Calculated properties

We ran r2SCAN+D3(BJ) on Na4H4TeS3 (Cm) and found that its enthalpy of formation is -0.62 eV/atom.